Relaxed structures from a DFT study of these cases:
- a 2-atom Bi cluster on monolayer MoTe2
- a single Bi adatom on monolayer MoTe2
- a 3-atom Bi cluster on monolayer MoTe2
- a 4-atom Bi cluster on monolayer MoTe2
- a 5-atom Bi cluster on monolayer MoTe2
- a 6-atom Bi cluster on monolayer MoTe2

They can include metastable forms and reference structures, such as a clean host or a free molecule. Learned potentials proposed many of the starting structures, and made any amorphous part.

A slab (Bi5Mo16Te32, net moment 1 μB), relaxed in r2SCAN+rVV10:
53
Lattice="14.1584 0 0 7.0792 12.2615 0 0 0 22.1" pbc="T T F"
Te 1.772 1.02 1.996
Te 5.312 1.022 2.001
Te 8.848 1.022 2.006
Te 12.387 1.021 1.996
Te 3.543 4.086 1.997
Te 7.08 4.085 1.999
Te 10.619 4.088 2
Te 14.16 4.086 1.994
Te 5.306 7.153 1.996
Te 8.85 7.152 2.005
Te 12.388 7.152 1.998
Te 15.928 7.155 1.996
Te 7.077 10.22 1.996
Te 10.621 10.22 2.001
Te 14.158 10.218 2.006
Te 17.697 10.219 2.006
Mo 3.541 0.003 3.795
Mo 7.077 0 3.8
Mo 10.621 0.002 3.798
Mo 14.157 0.002 3.79
Mo 1.771 3.064 3.789
Mo 5.312 3.065 3.796
Mo 8.848 3.068 3.797
Mo 12.392 3.063 3.789
Mo 7.069 6.127 3.791
Mo 10.626 6.128 3.797
Mo 14.161 6.129 3.788
Mo 17.695 6.131 3.79
Mo 5.312 9.194 3.795
Mo 8.845 9.206 3.792
Mo 12.387 9.193 3.797
Mo 15.927 9.194 3.798
Te 1.769 1.024 5.587
Te 5.309 1.024 5.593
Te 8.85 1.024 5.593
Te 12.391 1.023 5.59
Te 3.539 4.087 5.586
Te 7.078 4.09 5.595
Te 10.625 4.084 5.588
Te 14.162 4.086 5.585
Te 5.305 7.149 5.588
Te 12.395 7.148 5.591
Te 15.927 7.15 5.589
Te 8.842 7.155 5.573
Te 7.079 10.223 5.589
Te 10.616 10.22 5.589
Te 14.156 10.215 5.594
Te 17.7 10.216 5.591
Bi 7.503 7.903 8.958
Bi 10.525 8.127 8.995
Bi 9.28 5.449 9.061
Bi 10.129 6.743 11.687
Bi 7.474 8.021 11.97

A slab (Bi5Mo16Te32, net moment 1 μB), relaxed in r2SCAN+rVV10:
53
Lattice="14.1584 0 0 7.0792 12.2615 0 0 0 22.1" pbc="T T F"
Te 1.766 1.019 1.996
Te 5.31 1.022 1.995
Te 8.85 1.019 1.992
Te 12.389 1.021 2.001
Te 3.54 4.092 1.995
Te 7.077 4.093 1.996
Te 10.618 4.089 2.004
Te 14.156 4.088 1.995
Te 5.311 7.154 2.009
Te 8.852 7.151 2.009
Te 12.386 7.152 2.005
Te 15.93 7.152 2.001
Te 7.079 10.215 2.008
Te 10.613 10.217 1.994
Te 14.162 10.219 1.993
Te 17.7 10.216 2.005
Mo 7.083 -0.001 3.789
Mo 10.616 0.003 3.794
Mo 14.157 0 3.798
Mo 1.774 3.064 3.784
Mo 5.309 3.067 3.788
Mo 8.84 3.058 3.784
Mo 12.389 3.064 3.795
Mo 7.082 6.13 3.802
Mo 10.619 6.129 3.807
Mo 14.161 6.131 3.794
Mo 17.696 6.131 3.799
Mo 5.31 9.196 3.803
Mo 8.853 9.195 3.801
Mo 12.389 9.21 3.783
Mo 15.924 9.196 3.795
Mo 10.618 12.259 3.787
Te 1.774 1.021 5.582
Te 5.309 1.022 5.581
Te 8.846 1.022 5.588
Te 12.386 1.022 5.592
Te 3.541 4.083 5.585
Te 7.078 4.081 5.588
Te 10.614 4.076 5.588
Te 14.157 4.089 5.579
Te 5.309 7.151 5.595
Te 8.851 7.152 5.6
Te 12.397 7.162 5.586
Te 15.927 7.154 5.594
Te 7.081 10.219 5.595
Te 10.624 10.223 5.589
Te 14.157 10.222 5.587
Te 17.693 10.221 5.591
Bi 12.227 5.221 8.604
Bi 1.781 3.01 9.001
Bi 13.006 2.421 9.386
Bi 15.06 5.869 9.393
Bi 14.64 3.779 11.567

A slab (Bi5Mo16Te32, net moment 1 μB), relaxed in PBEsol:
53
Lattice="13.9651 0 0 6.9826 12.0942 0 0 0 21.7983" pbc="T T F"
Te 1.74 0.995 1.94
Te 5.239 1.003 1.942
Te 3.501 4.026 1.912
Te 6.991 4.035 1.946
Te 10.47 4.028 1.943
Te 13.952 4.035 1.908
Te 5.247 7.063 1.938
Te 12.208 7.058 1.923
Te 15.699 7.058 1.904
Te 10.462 10.079 1.948
Te 13.965 10.086 1.933
Te 8.738 1.005 1.957
Te 12.225 0.996 1.961
Te 8.724 7.065 1.952
Te 6.989 10.077 1.954
Te 17.466 10.082 1.953
Mo 3.494 0.001 3.75
Mo 5.237 3.024 3.737
Mo 12.232 3.035 3.739
Mo 15.7 3.042 3.704
Mo 10.477 6.048 3.739
Mo 13.96 6.049 3.719
Mo 17.434 6.048 3.705
Mo 12.223 9.067 3.73
Mo 15.703 9.052 3.728
Mo 6.984 -0.001 3.75
Mo 8.731 3.022 3.756
Mo 6.985 6.048 3.754
Mo 5.244 9.071 3.753
Mo 8.727 9.073 3.768
Mo 6.988 12.084 3.763
Mo 17.461 12.091 3.769
Te 1.749 1.04 5.53
Te 3.477 4.04 5.518
Te 10.484 4.037 5.547
Te 13.975 4.047 5.534
Te 5.208 7.042 5.527
Te 15.7 7.041 5.531
Te 12.228 7.054 5.536
Te 13.965 10.067 5.54
Te 17.447 10.054 5.546
Te 5.237 1.014 5.552
Te 8.722 1.009 5.562
Te 12.234 1.02 5.558
Te 6.976 4.029 5.555
Te 8.738 7.049 5.565
Te 6.983 10.073 5.594
Te 10.49 10.076 5.556
Bi 8.795 11.567 8.635
Bi 6.143 7.684 8.802
Bi 13.034 0.252 8.888
Bi 18.364 9.941 8.902
Bi 8.805 8.731 9.129

A slab (Bi5Mo16Te32, net moment 1 μB), relaxed in rev-vdW-DF2:
53
Lattice="14.1524 0 0 7.0762 12.2564 0 0 0 22.0907" pbc="T T F"
Te 1.767 1.012 1.982
Te 5.312 1.018 1.987
Te 8.853 1.02 1.999
Te 12.388 1.014 1.999
Te 3.547 4.08 1.961
Te 7.084 4.086 1.99
Te 10.611 4.083 1.989
Te 14.142 4.09 1.96
Te 5.315 7.154 1.979
Te 8.843 7.157 1.993
Te 12.374 7.152 1.973
Te 15.911 7.151 1.956
Te 7.08 10.213 1.99
Te 10.606 10.214 1.989
Te 14.151 10.22 1.98
Te 17.696 10.216 1.993
Mo 3.543 0.001 3.797
Mo 7.079 -0.001 3.802
Mo 5.307 3.065 3.79
Mo 8.847 3.062 3.807
Mo 12.393 3.074 3.791
Mo 15.914 3.08 3.761
Mo 7.079 6.128 3.8
Mo 10.617 6.13 3.793
Mo 14.148 6.13 3.777
Mo 17.672 6.128 3.761
Mo 5.314 9.191 3.798
Mo 8.842 9.196 3.81
Mo 12.386 9.19 3.784
Mo 15.914 9.177 3.781
Mo 7.082 12.248 3.806
Mo 17.694 12.254 3.812
Te 1.773 1.048 5.585
Te 5.307 1.026 5.61
Te 8.843 1.021 5.619
Te 12.395 1.03 5.608
Te 3.527 4.092 5.583
Te 7.071 4.085 5.612
Te 10.622 4.09 5.607
Te 14.162 4.097 5.596
Te 5.284 7.137 5.581
Te 8.851 7.148 5.615
Te 12.389 7.15 5.598
Te 15.914 7.138 5.593
Te 7.074 10.21 5.638
Te 10.626 10.212 5.608
Te 14.152 10.204 5.601
Te 17.682 10.194 5.597
Bi 8.855 11.76 8.862
Bi 6.225 7.803 8.993
Bi 13.163 0.284 9.076
Bi 18.61 10.071 9.075
Bi 8.918 8.882 9.289

A slab (Bi5Mo16Te32, net moment 1 μB), relaxed in PBEsol:
53
Lattice="13.9651 0 0 6.9826 12.0942 0 0 0 21.7983" pbc="T T F"
Te 1.741 1.006 1.936
Te 5.238 1.008 1.93
Te 8.729 1.006 1.929
Te 12.221 1.006 1.942
Te 3.491 4.036 1.936
Te 6.981 4.037 1.931
Te 10.476 4.033 1.944
Te 13.963 4.032 1.938
Te 5.237 7.056 1.947
Te 8.731 7.053 1.947
Te 12.219 7.053 1.944
Te 15.713 7.054 1.941
Te 6.982 10.077 1.947
Te 10.468 10.077 1.93
Te 13.968 10.079 1.929
Te 17.459 10.077 1.944
Mo -0.001 0.001 3.749
Mo 6.985 -0.001 3.734
Mo 10.47 0.003 3.742
Mo 1.749 3.022 3.734
Mo 5.239 3.023 3.733
Mo 8.717 3.017 3.73
Mo 12.221 3.023 3.746
Mo 3.49 6.047 3.749
Mo 6.984 6.044 3.748
Mo 13.967 6.046 3.745
Mo 8.732 9.071 3.748
Mo 12.219 9.084 3.729
Mo 15.706 9.072 3.742
Mo 10.476 12.092 3.733
Mo 10.477 6.045 3.755
Mo 5.237 9.071 3.75
Te 1.754 1.008 5.541
Te 5.238 1.007 5.536
Te 8.723 1.008 5.543
Te 3.495 4.024 5.542
Te 6.981 4.024 5.544
Te 10.473 4.023 5.548
Te 13.958 4.036 5.548
Te 12.227 7.06 5.547
Te 10.479 10.084 5.544
Te 13.962 10.083 5.542
Te 17.451 10.082 5.547
Te 12.215 1.007 5.554
Te 5.238 7.053 5.551
Te 8.729 7.055 5.554
Te 15.709 7.058 5.554
Te 6.985 10.078 5.551
Bi 12.058 5.137 8.387
Bi 1.795 2.959 8.82
Bi 12.835 2.345 9.174
Bi 14.876 5.814 9.177
Bi 14.407 3.755 11.357

A slab (Bi5Mo16Te32, net moment 1 μB), relaxed in rev-vdW-DF2:
53
Lattice="14.1524 0 0 7.0762 12.2564 0 0 0 22.0907" pbc="T T F"
Te 1.766 1.017 1.978
Te 5.309 1.021 1.977
Te 8.845 1.018 1.975
Te 12.384 1.021 1.984
Te 3.54 4.091 1.978
Te 7.074 4.091 1.977
Te 10.615 4.088 1.987
Te 14.15 4.086 1.978
Te 8.848 7.148 1.993
Te 12.381 7.148 1.987
Te 15.923 7.149 1.984
Te 5.309 7.151 1.992
Te 7.076 10.211 1.991
Te 10.609 10.212 1.976
Te 14.155 10.215 1.975
Te 17.693 10.212 1.989
Mo -0.001 0 3.797
Mo 7.079 -0.001 3.788
Mo 10.611 0.003 3.793
Mo 1.773 3.062 3.78
Mo 5.309 3.064 3.785
Mo 8.835 3.058 3.781
Mo 12.384 3.064 3.795
Mo 3.537 6.129 3.797
Mo 7.078 6.125 3.8
Mo 10.617 6.126 3.805
Mo 14.153 6.127 3.793
Mo 5.307 9.192 3.802
Mo 8.849 9.193 3.8
Mo 12.383 9.205 3.781
Mo 15.918 9.193 3.793
Mo 10.616 12.254 3.784
Te 1.775 1.022 5.595
Te 5.307 1.021 5.595
Te 8.841 1.022 5.601
Te 12.38 1.021 5.607
Te 3.54 4.08 5.596
Te 7.075 4.079 5.603
Te 10.612 4.076 5.603
Te 14.15 4.087 5.596
Te 5.307 7.147 5.61
Te 8.846 7.149 5.612
Te 12.391 7.156 5.601
Te 15.92 7.152 5.607
Te 7.078 10.215 5.61
Te 10.62 10.218 5.603
Te 14.15 10.217 5.601
Te 17.685 10.217 5.606
Bi 12.222 5.205 8.566
Bi 1.822 2.995 8.988
Bi 13.015 2.384 9.347
Bi 15.075 5.88 9.349
Bi 14.618 3.794 11.549

A slab (Bi6Mo16Te32), relaxed in r2SCAN+rVV10:
54
Lattice="14.1584 0 0 7.0792 12.2615 0 0 0 22.1" pbc="T T F"
Te 1.762 1.025 1.997
Te 5.316 1.026 1.997
Te 8.851 1.024 2.011
Te 12.387 1.024 2.011
Te 3.54 4.087 2.003
Te 7.079 4.083 2.008
Te 10.619 4.078 2.012
Te 14.159 4.083 2.007
Te 8.847 7.143 1.987
Te 12.39 7.144 1.986
Te 5.305 7.158 2.003
Te 15.933 7.158 2.002
Te 7.069 10.226 1.997
Te 10.618 10.207 1.974
Te 14.169 10.226 1.997
Te 17.698 10.225 2.006
Mo 7.081 0.001 3.803
Mo 10.619 0 3.804
Mo 14.156 0.001 3.804
Mo 1.775 3.067 3.8
Mo 5.304 3.067 3.801
Mo 8.846 3.062 3.808
Mo 12.392 3.062 3.808
Mo 3.539 6.129 3.798
Mo 7.079 6.137 3.788
Mo 10.618 6.133 3.791
Mo 14.158 6.137 3.787
Mo 8.841 9.189 3.773
Mo 12.397 9.189 3.772
Mo 15.93 9.201 3.799
Mo 19.466 9.202 3.799
Mo 10.618 12.248 3.762
Te 10.619 10.204 5.541
Te 1.784 1.014 5.581
Te 5.295 1.013 5.581
Te 8.847 1.019 5.607
Te 12.39 1.019 5.607
Te 3.539 4.09 5.604
Te 7.073 4.099 5.588
Te 10.619 4.093 5.597
Te 14.165 4.1 5.587
Te 5.31 7.155 5.59
Te 8.848 7.158 5.582
Te 12.389 7.158 5.581
Te 15.927 7.155 5.589
Te 7.087 10.214 5.594
Te 14.15 10.214 5.593
Te 17.698 10.218 5.599
Bi 6.482 2.089 8.819
Bi 14.746 2.122 8.82
Bi 10.598 11.78 8.817
Bi 3.535 2.184 9.851
Bi 13.47 11.721 9.938
Bi 7.725 11.752 9.937

A slab (Bi6Mo16Te32), relaxed in r2SCAN+rVV10:
54
Lattice="14.1584 0 0 7.0792 12.2615 0 0 0 22.1" pbc="T T F"
Te 1.772 1.023 1.997
Te 5.312 1.024 1.999
Te 8.851 1.024 2.001
Te 12.39 1.02 2.007
Te 3.543 4.089 1.999
Te 7.082 4.089 2.007
Te 10.617 4.088 2.004
Te 14.157 4.087 1.996
Te 15.927 7.147 1.993
Te 5.312 7.153 2.001
Te 8.849 7.15 2.004
Te 12.385 7.15 2.001
Te 7.078 10.22 2.007
Te 10.618 10.216 1.996
Te 14.154 10.22 1.993
Te 17.696 10.217 1.992
Mo 0.009 0.006 3.801
Mo 3.543 -0.001 3.789
Mo 7.08 -0.001 3.793
Mo 5.309 3.065 3.797
Mo 8.852 3.065 3.8
Mo 12.388 3.071 3.795
Mo 15.929 3.069 3.789
Mo 3.539 6.132 3.793
Mo 7.08 6.134 3.8
Mo 10.617 6.13 3.801
Mo 14.158 6.13 3.791
Mo 8.854 9.193 3.795
Mo 12.388 9.197 3.791
Mo 15.921 9.192 3.782
Mo 19.459 9.195 3.793
Mo 17.693 12.255 3.793
Te 1.784 1.03 5.584
Te 5.31 1.019 5.589
Te 8.85 1.017 5.592
Te 12.387 1.023 5.585
Te 3.538 4.089 5.589
Te 7.079 4.087 5.593
Te 10.621 4.086 5.598
Te 14.16 4.089 5.589
Te 5.306 7.156 5.592
Te 8.849 7.155 5.598
Te 12.391 7.154 5.588
Te 15.926 7.154 5.585
Te 7.08 10.216 5.584
Te 10.621 10.218 5.589
Te 14.159 10.215 5.585
Te 17.682 10.209 5.582
Bi 13.877 1.573 9.033
Bi 8.299 11.226 9.032
Bi 11.235 0.052 9.061
Bi 5.657 9.706 9.06
Bi 0.479 0.274 11.667
Bi 19.101 11.03 11.692

A slab (Bi6Mo16Te32), relaxed in r2SCAN+rVV10:
54
Lattice="14.1584 0 0 7.0792 12.2615 0 0 0 22.1" pbc="T T F"
Te 1.768 1.022 2.001
Te 5.309 1.026 1.994
Te 8.852 1.022 2.001
Te 12.389 1.022 2.02
Te 3.539 4.087 2.006
Te 7.08 4.087 2.007
Te 10.62 4.085 2.001
Te 14.158 4.085 2.001
Te 5.31 7.154 2.007
Te 8.845 7.15 1.994
Te 12.389 7.152 1.99
Te 15.932 7.15 1.994
Te 7.078 10.22 2.001
Te 10.619 10.218 1.989
Te 14.159 10.219 1.989
Te 17.699 10.22 2.001
Mo 7.075 -0.001 3.787
Mo 5.309 3.063 3.798
Mo 8.852 3.063 3.799
Mo 12.389 3.075 3.804
Mo 15.925 3.064 3.799
Mo 7.081 6.132 3.799
Mo 10.617 6.135 3.786
Mo 14.159 6.135 3.787
Mo 17.696 6.132 3.798
Mo 8.852 9.192 3.786
Mo 12.389 9.196 3.783
Mo 15.925 9.193 3.787
Mo 19.468 9.199 3.799
Mo 7.088 12.256 3.804
Mo 10.623 12.26 3.787
Mo 17.689 12.256 3.804
Te 1.782 1.016 5.589
Te 5.309 1.018 5.588
Te 8.837 1.016 5.589
Te 12.389 1.022 5.595
Te 3.538 4.087 5.593
Te 7.081 4.086 5.593
Te 10.617 4.1 5.589
Te 14.16 4.1 5.589
Te 5.309 7.155 5.593
Te 8.852 7.155 5.588
Te 12.388 7.157 5.581
Te 15.925 7.155 5.588
Te 7.09 10.21 5.588
Te 10.622 10.216 5.581
Te 14.155 10.216 5.581
Te 17.687 10.21 5.589
Bi 10.883 1.894 8.825
Bi 13.9 1.895 8.823
Bi 19.472 11.544 8.825
Bi 10.898 1.885 11.914
Bi 13.885 1.887 11.912
Bi 19.473 11.561 11.914

A slab (Bi6Mo16Te32), relaxed in PBEsol:
54
Lattice="13.9651 0 0 6.9826 12.0942 0 0 0 21.7983" pbc="T T F"
Te 1.736 1.011 1.937
Te 5.246 1.012 1.937
Te 3.492 4.028 1.941
Te 6.98 4.024 1.949
Te 13.967 4.024 1.949
Te 8.726 7.046 1.923
Te 12.222 7.046 1.922
Te 5.232 7.062 1.938
Te 15.716 7.062 1.938
Te 6.973 10.091 1.936
Te 10.474 10.065 1.911
Te 13.975 10.091 1.935
Te 17.457 10.086 1.943
Te 8.729 1.01 1.952
Te 12.219 1.01 1.952
Te 10.474 4.02 1.952
Mo 3.491 6.045 3.742
Mo 6.982 6.054 3.733
Mo 10.474 6.051 3.736
Mo 13.966 6.054 3.733
Mo 8.718 9.065 3.719
Mo 12.23 9.065 3.718
Mo 15.713 9.078 3.745
Mo 19.2 9.078 3.745
Mo 10.474 12.079 3.704
Mo 6.984 0.002 3.756
Mo 10.474 -0.001 3.751
Mo 13.963 0.002 3.756
Mo 1.755 3.022 3.752
Mo 5.228 3.022 3.752
Mo 8.725 3.019 3.759
Mo 12.223 3.019 3.759
Te 1.764 0.996 5.548
Te 5.219 0.996 5.547
Te 6.973 4.044 5.547
Te 13.975 4.044 5.546
Te 5.237 7.059 5.542
Te 8.726 7.06 5.535
Te 12.222 7.06 5.534
Te 15.711 7.059 5.542
Te 10.474 10.067 5.492
Te 8.726 1.005 5.569
Te 12.221 1.006 5.569
Te 3.491 4.038 5.565
Te 10.474 4.041 5.553
Te 6.99 10.073 5.556
Te 13.958 10.073 5.555
Te 17.456 10.077 5.556
Bi 6.459 2.064 8.573
Bi 14.489 2.079 8.577
Bi 10.466 11.574 8.632
Bi 3.492 2.169 9.555
Bi 7.626 11.618 9.78
Bi 13.308 11.604 9.778

A slab (Bi6Mo16Te32), relaxed in rev-vdW-DF2:
54
Lattice="14.1524 0 0 7.0762 12.2564 0 0 0 22.0907" pbc="T T F"
Te 1.758 1.025 1.977
Te 5.318 1.025 1.977
Te 8.845 1.023 1.994
Te 12.383 1.023 1.994
Te 3.538 4.086 1.982
Te 7.076 4.082 1.991
Te 10.614 4.077 1.995
Te 14.153 4.082 1.991
Te 8.843 7.141 1.972
Te 12.385 7.141 1.971
Te 5.304 7.155 1.986
Te 15.925 7.155 1.986
Te 7.067 10.223 1.982
Te 10.614 10.197 1.955
Te 14.162 10.223 1.982
Te 17.691 10.218 1.988
Mo 7.078 0.002 3.805
Mo 14.15 0.002 3.804
Mo 1.777 3.065 3.796
Mo 5.299 3.065 3.796
Mo 8.843 3.06 3.806
Mo 12.386 3.06 3.806
Mo 3.538 6.126 3.795
Mo 7.076 6.135 3.788
Mo 10.614 6.131 3.79
Mo 14.153 6.135 3.788
Mo 8.836 9.186 3.773
Mo 12.392 9.186 3.773
Mo 15.924 9.198 3.798
Mo 19.458 9.198 3.798
Mo 10.614 12.242 3.751
Mo 17.69 12.254 3.799
Te 1.789 1.014 5.594
Te 5.287 1.014 5.593
Te 8.846 1.019 5.621
Te 12.383 1.019 5.621
Te 3.538 4.089 5.618
Te 7.068 4.095 5.601
Te 10.614 4.091 5.612
Te 14.161 4.095 5.6
Te 5.307 7.152 5.604
Te 8.844 7.154 5.598
Te 12.385 7.155 5.597
Te 15.922 7.152 5.604
Te 7.083 10.209 5.612
Te 10.615 10.206 5.552
Te 14.145 10.209 5.612
Te 17.691 10.214 5.615
Bi 6.534 2.069 8.78
Bi 14.691 2.092 8.782
Bi 10.602 11.709 8.811
Bi 3.537 2.163 9.75
Bi 7.697 11.722 9.89
Bi 13.507 11.701 9.891

A slab (Bi6Mo16Te32), relaxed in PBEsol:
54
Lattice="13.9651 0 0 6.9826 12.0942 0 0 0 21.7983" pbc="T T F"
Te 1.746 1.008 1.94
Te 5.239 1.01 1.937
Te 8.732 1.009 1.94
Te 3.495 4.032 1.937
Te 6.985 4.033 1.945
Te 10.473 4.031 1.941
Te 13.963 4.029 1.935
Te 15.71 7.048 1.929
Te 5.24 7.057 1.94
Te 8.727 7.054 1.941
Te 12.215 7.052 1.937
Te 10.471 10.078 1.935
Te 13.959 10.081 1.929
Te 17.456 10.078 1.931
Te 12.223 1.004 1.952
Te 6.981 10.084 1.952
Mo 6.984 -0.001 3.74
Mo 5.237 3.024 3.744
Mo 8.731 3.023 3.747
Mo 12.22 3.029 3.745
Mo 15.712 3.028 3.738
Mo 10.472 6.046 3.746
Mo 13.965 6.046 3.736
Mo 17.456 6.049 3.74
Mo 6.984 6.05 3.747
Mo 8.733 9.068 3.745
Mo 12.218 9.071 3.736
Mo 15.703 9.066 3.726
Mo 19.192 9.071 3.743
Mo 10.478 12.093 3.738
Mo 17.451 12.085 3.743
Mo 0.011 0.007 3.758
Te 1.763 1.018 5.548
Te 5.24 1.006 5.544
Te 8.73 1.002 5.548
Te 12.215 1.011 5.549
Te 3.491 4.035 5.544
Te 6.982 4.031 5.548
Te 13.967 4.034 5.547
Te 5.233 7.059 5.548
Te 12.222 7.057 5.541
Te 15.707 7.057 5.538
Te 6.983 10.073 5.549
Te 10.477 10.079 5.547
Te 13.965 10.074 5.538
Te 17.437 10.067 5.543
Te 10.475 4.033 5.552
Te 8.73 7.055 5.552
Bi 13.695 1.578 8.828
Bi 8.212 11.069 8.828
Bi 11.062 0.061 8.87
Bi 5.579 9.553 8.869
Bi 0.496 0.286 11.467
Bi 18.846 10.883 11.504

A slab (Bi6Mo16Te32), relaxed in rev-vdW-DF2:
54
Lattice="14.1524 0 0 7.0762 12.2564 0 0 0 22.0907" pbc="T T F"
Te 1.772 1.023 1.98
Te 5.31 1.024 1.982
Te 8.847 1.023 1.984
Te 12.385 1.019 1.99
Te 3.542 4.087 1.982
Te 7.078 4.087 1.991
Te 10.612 4.087 1.986
Te 14.151 4.086 1.979
Te 8.845 7.147 1.986
Te 12.379 7.147 1.985
Te 15.92 7.143 1.976
Te 5.31 7.151 1.984
Te 7.075 10.216 1.99
Te 10.614 10.212 1.979
Te 14.146 10.216 1.976
Te 17.689 10.213 1.974
Mo 0.011 0.006 3.8
Mo 7.077 -0.001 3.791
Mo 5.307 3.064 3.796
Mo 8.848 3.064 3.799
Mo 12.383 3.07 3.792
Mo 15.922 3.068 3.787
Mo 3.538 6.13 3.791
Mo 7.077 6.131 3.799
Mo 10.612 6.127 3.799
Mo 14.152 6.127 3.79
Mo 8.85 9.189 3.792
Mo 12.383 9.193 3.789
Mo 15.915 9.188 3.778
Mo 19.451 9.192 3.791
Mo 17.686 12.249 3.791
Mo 10.618 12.255 3.787
Te 1.783 1.03 5.599
Te 5.308 1.019 5.603
Te 8.846 1.017 5.605
Te 12.382 1.024 5.598
Te 3.536 4.088 5.603
Te 7.076 4.085 5.607
Te 10.617 4.084 5.611
Te 14.154 4.087 5.603
Te 5.303 7.153 5.605
Te 8.846 7.152 5.611
Te 12.386 7.151 5.602
Te 15.919 7.152 5.599
Te 7.077 10.211 5.598
Te 10.616 10.214 5.602
Te 14.153 10.211 5.598
Te 17.674 10.204 5.596
Bi 11.217 0.062 9.047
Bi 13.883 1.598 9.003
Bi 5.657 9.686 9.047
Bi 8.324 11.221 9.003
Bi 0.508 0.292 11.663
Bi 19.103 11.031 11.703
